Calculated properties

orthorhombic Mo$_{2}$CoNi (space group Pmm2, orthorhombic) was studied in DFT-r2SCAN, where its worst-axis ρ$_{0λ}$ equals 13.2 ×10⁻¹⁶ Ω m².